ZrTiPd in P4/mmm, (110) surface, 9.0 Å film; PBEsol; surface energy 1.95 J/m²
CaLaInGa in F-43m, (110) surface, 10.7 Å film; PBEsol; surface energy 0.78 J/m²
BiTlLiCs in R3m, no. 160, (11-20) slab, 7.3 Å thick layer; PBEsol; surface energy 0.32 J/m²
PdCo2Fe2 in I4/mmm, no. 139, (101) slab, 10.9 Å thick layer; PET-OMat-S (machine-learned potential); surface energy 2.14 J/m²